Simulation summary

| Formula | Symmetry | Case | Theory | Remark | Result |
|---|---|---|---|---|---|
| adsorbate-free TiN(100) | - | reaction SiH3* → SiH2* + H* (further dissociation; following SiH3(NiPr2) → SiH3* + NiPr2*; the grafted Si is bonded to no atom of the surface), 1.16 nm² cell | r2SCAN+rVV10 | not checked against measurements | E_a 0.94 eV; reverse activation energy 0.51 eV |
| Al3Os2 | I4/mmm | suspended (101)-oriented film, 3.09 nm in thickness,, 51 atomic layers, both faces Al-terminated and cut 0.59 Å above the next Al layer, 300 K, current along [1-1-1] | PBEsol + non-self-consistent spin-orbit coupling on rescaled r2SCAN geometries | not checked against measurements; functionals differ widely on its moments; run without spin, though it may be magnetic | ballistic conductance per unit width at E − E_F = -0.2 eV 11.5 G₀/nm; ballistic conductance per unit width at E − E_F = -0.1 eV 8.50 G₀/nm; ballistic conductance per unit width at E − E_F = +0.1 eV 6.42 G₀/nm; ballistic conductance per unit width at E − E_F = +0.2 eV 5.05 G₀/nm |
| 4H-silicon carbide | - | magnesium–beryllium defect pair (Mg_Si–Be_Si), 4H polytype, charge -2, on the Si site with 4 C at 1.88 to 1.89 Å | DFT (r2SCAN) | such values missed their lab check; the ground state's spin is unsure | initial-state ΔBE(Si 2p) vs. defect-free crystal (single atom at r = 2.7 Å from defect center) -0.78 eV; initial-state ΔBE(C 1s) vs. defect-free crystal (single atom at r = 3.3 Å from defect center) -0.14 eV; silicon 2p initial-state core-level shift (CLS) in binding energy with respect to the pristine crystal, for the one atom with the lower value among 2 inequivalent types 3.4 Å from the center of the defect -0.92 eV; average initial-state Si 2p core-level shift (CLS, binding-energy scale) from pristine bulk for 2 atoms in the shell 3.4 Å from the defect center, higher in value of the shell's 2 environments -0.84 eV; initial-state ΔBE(C 1s) vs. defect-free crystal (single atom at r = 3.4 Å from defect center) -1.56 eV; Si 2p ΔBE (initial state, defective minus perfect crystal, 2-atom average at 4.0 Å from the defect center) -0.84 eV |
| SiO2(101) (α-cristobalite, 4.9 single silanols/nm²) | - | band of the Si-O stretch of OH bonded to Mg and Si (3 modes per cell) at the reacting site after the step Mg-O-H* + HfCl4 → Mg-O-HfCl3* + HCl (earlier: MgCp2 binds at O-H and loses Cp as CpH, then H2O replaces the grafted group's Cp with OH, releasing CpH), 1.6 nm² cell | DFT (PBEsol) | the product may have lower forms | average bond length for the stretching mode 1.653 angstrom |
| zinc-blende InP | F-43m | Ga on P's site, charge +3, spin 1/2, about Cs symmetry, nucleus: In with 4 P at 2.54 to 2.58 Å, 6.51 Å from the atom with the most spin, mean of 2 alike | DD-PBE0 on HSE06 geometries | this charge is never the stable one | Voronoi spin population of the atom 0.008 electrons |
| monoclinic hafnium oxide | P2_1/c | lithium–lanthanum defect pair (Li_i–La_Hf), charge +2, spin 1, about C1 symmetry | PBEsol on HSE06 geometries | - | summed spin population Σρ(Hf) -0.04 electrons; summed spin population Σρ(La) 0.05 electrons; summed spin population Σρ(Li) 0.00 electrons; summed spin population Σρ(O) 2.00 electrons |
| A-type lanthanum oxide | - | vacancy–aluminum defect pair (V_O–Al_La), charge +1, spin 1/2, on the O site with 6 La at a mean 2.73 Å, about Cs symmetry, nucleus: La with 6 O at 2.34 to 2.77 Å, 3.89 Å from the atom with the most spin, mean of 2 alike | hybrid DFT (HSE06) | the isotropic part lacks core polarization | ¹³⁹La isotropic hyperfine coupling constant 190 MHz; ¹³⁹La dipolar hyperfine term A_dip (A∥ = A_iso + 2A_dip) 24.1 MHz |
| Rh(CH2CHCH2)3* → Rh(CH2CHCH2)2* + CH2CHCH2* on Rh(111) precovered with 3.8 I atoms/nm² | - | 1.57 nm² cell | harmonic transition-state theory on rev-vdW-DF2 | this method missed its lab check on clean surfaces' barriers; any barrier to entering the layer is left out; only an estimate, as no saddle converged | log₁₀ of the reaction probability per gas-surface collision at 300 °C, without blocking by the layer 0.0 |
| beta-gallium oxide | - | sodium at the gallium position, on the Ga site with 6 O neighbours at a mean 2.00 Å, net spin 0 μB at charge 0 and 1 μB at charge -1 | DFT (r2SCAN) | the spin is unsure; one vibration describes it poorly; the host also self-traps holes; from an extrapolated curve; such barriers missed their lab check, and real ones can be far lower | ΔE_b for hole capture, q = -1 (classical, from potential energy curves along the configuration coordinate) 0.10 eV |
| HZO | Pc | vacancy–scandium defect pair (V_O–Sc_Hf), polar orthorhombic phase, Hf and Zr in alternate (001) planes, charge +1, on the O site with 2 Hf at 2.04 to 2.13 Å and 1 Zr at 2.17 Å, atom: Hf with 6 O at 2.00 to 2.23 Å, 2.4 Å from the defect | r2SCAN ΔSCF | such values missed their lab check, which had only other elements; the frozen core may make Hf's shifts 10 to 20% too large | Hf 4f core-level binding energy shift from the defect-free crystal 0.11 eV; initial-state Hf 4f binding-energy shift with respect to the pristine crystal 0.08 eV; ΔE_B(Hf 4f) due to final-state effects (vs. the pristine host) 0.03 eV |
| NbAs | I41md | free-standing 1.13 nm thick (112) film, 10 atomic layers, unlike faces with the top one Nb-terminated, with 3.2 F atoms/nm² adsorbed in an ordered layer on the top face | PBEsol on rescaled r2SCAN geometries | not checked against measurements | adsorption energy per F atom relative to ½ F2 (negative = bound, no ZPE) -4.73 eV |
| amorphous In2O3 | - | O atom (of a hydroxyl; neighbours In at 2.24 Å (which has 5 O), In at 2.33 Å (6 O), In at 2.34 Å (6 O); H at 0.971 Å; 0.97 Å from the defect) at interstitial H (charge -1; as a hydroxyl; nearest metals In at 2.5 Å, In at 2.6 Å, In at 2.6 Å, In at 2.7 Å and In at 3.0 Å) | DFT (r2SCAN) | such values missed their lab check; a learned potential made the glass; it may ionize in a larger cell; metals trap two of the electrons, and in HSE06 such forms are almost never as stable as charge +1; includes a lasting rearrangement of the glass | electric quadrupole coupling constant C_Q of the O-17 nucleus -5.31 MHz; electric field gradient asymmetry parameter 0.30 |
| zinc-blende SiGe | F-43m | oxygen–vacancy defect pair (O_i–V_Ge), an ordered alloy, charge 0, C2v symmetry, local vibrational mode: the 3rd highest of 5, mostly of atoms other than the defect's O | DFT (r2SCAN) | - | modal KE fraction (nearby Ge, 4th highest value of 4) 0.03 |
| ZrO2(-111) (monoclinic, hydroxylated, bridging OH at 4.5 nm⁻²) | - | surface Zr atom (bonded to 6 O, and to F of the adsorbate; 1.6 Å below the adsorbate-free surface's top heavy atom) beside intact adsorbed BF3, coverage 0.75 per nm² | r2SCAN on r2SCAN+rVV10 geometries | a bond of the surface opens | Zr Bader charge (ground state) 2.65 e; Bader charge on core-ionised Zr, counting the hole's positive charge 2.71 e |
| CF3 adsorbed on H-terminated Si(111), with one H on each top Si atom | - | coverage 0.87 per nm², intact | ωB97M-V//r2SCAN+rVV10 | not checked against measurements; at best metastable, as a reacted form is lower in r2SCAN+rVV10; a bond of the surface opens | E_ad (negative values indicate attraction to the surface) -0.47 eV |
| CaTiO3/CaZrO3 superlattice (perovskite structure, (001) orientation) | - | 1 and 1 cation planes in turn, stress-free, space group P21 | DFT (LDA) | not checked against measurements | computed band gap 2.5 eV |
| Co substituting for Al at the coincidence interface of Al3Sc(111) with Ti-terminated TiN(111) | - | most stable site, one solute atom per 0.87 nm², matched at 1:4 surface cells, rotated by 0°, TiN strained by -3.4% and -3.4% | DFT (r2SCAN) | an idealized interface, with no sites tried inside the TiN | nearest Al neighbour distance from the Co solute 2.75 angstrom; nearest Sc neighbour distance from the Co solute 2.79 angstrom; Co solute charge from Bader analysis -0.93 e; local magnetic moment of the Co solute from Hirshfeld analysis 1.65 μ_B; V_Vor(Co solute) 16.2 Å^3 |
| single bismuth atom on the (110) face of copper | - | - | r2SCAN+rVV10 | this method missed its lab check on metal adatoms | ΔE_ads from the free atom (negative = exothermic) -3.782 eV |
| palladium silicide | P-62m | tin at the palladium position, the lowest of the inequivalent sites | optB86b-vdW on r2SCAN geometries | not checked against measurements | defect formation energy of dissolved Sn, chemical potentials fixed by bulk Sn and bulk Pd 1.49 eV |
| wurtzite aluminum nitride | P6_3mc | oxygen–hafnium defect pair (O_N–Hf_Al), charge -1, spin 1/2, about Cs symmetry | hybrid DFT (HSE06) | - | summed spin population Σρ(Al) 0.32 electrons; summed spin population Σρ(Hf) 0.41 electrons; summed spin population Σρ(N) 0.25 electrons; summed spin population Σρ(O) 0.02 electrons |
| corundum (alumina) | - | zinc–yttrium defect pair (Zn_Al–Y_Al), charge 0, spin 1/2, about C1 symmetry, nucleus: Al with 6 O at 1.85 to 1.96 Å, 1.92 Å from the atom with the most spin | hybrid DFT (HSE06) | - | ²⁷Al C_Q 3.66 MHz; asymmetry parameter η 0.82; Voronoi spin population of the atom -0.003 electrons; PAW-sphere s spin population of the atom -0.002 electrons; PAW-sphere p spin population of the atom -0.003 electrons |
| amorphous InGaZnO4 | - | Ga atom (bonded to 5 O; 3.04 Å from the defect) at an O vacancy with one H 2.6 Å away (charge -1; as H on metal; the missing O was bonded to 1 In, 1 Ga and 1 Zn; the metals nearest to the vacant site are In at 1.5 Å, Ga at 1.6 Å, Ga at 2.6 Å, Ga at 3.5 Å and Ga at 3.6 Å) | HSE06 on r2SCAN geometries | such values missed their lab check; a learned potential made the glass; the structure isn't a minimum in HSE06; metals trap two of the electrons, and in HSE06 such forms are almost never as stable as charge +1 | C_Q(⁷¹Ga) 10.1 MHz |
| amorphous indium zinc oxide with an atomic In:Zn ratio of 2:1 | - | O atom (bonded to 4 In; 3.40 Å from the defect) at an O vacancy holding one H (charge -1; as H on metal; the missing O was bonded to 3 In; nearest metals In at 1.7 Å, In at 2.3 Å, In at 2.5 Å, In at 3.0 Å and In at 3.0 Å) | HSE06 on r2SCAN geometries | such values missed their lab check; a learned potential made the glass; the structure isn't a minimum in HSE06; it may ionize in a larger cell; metals trap two of the electrons, and in HSE06 such forms are almost never as stable as charge +1 | electric quadrupole coupling constant C_Q of the O-17 nucleus 2.58 MHz |
| amorphous indium gallium zinc oxide with an atomic ratio of In:Ga:Zn = 3:2:1 | - | Ga atom (bonded to 4 O; 3.33 Å from the defect) at an O vacancy (charge 0; the missing O was bonded to 1 In and 2 Ga; nearest metals Ga at 1.5 Å, Ga at 1.7 Å, In at 2.7 Å, Ga at 3.3 Å and Zn at 3.6 Å) | HSE06 on r2SCAN geometries | such values missed their lab check; a learned potential made the glass | C_Q(⁷¹Ga) -9.9 MHz |